DFT results

* BN (F-43m), N on B's site, charge -1, spin 1/2, about Cs symmetry, nucleus: B with 4 N at 1.48 to 1.58 Å, 1.48 Å from the atom with the most spin, mean of 2 alike: r2SCAN on HSE06 geometries (remark: in a test radical the isotropic part was over 25% off the all-electron value) isotropic ¹¹B hyperfine coupling constant -15.3 MHz, ¹¹B anisotropic hyperfine constant b (A∥ = a + 2b) 1.98 MHz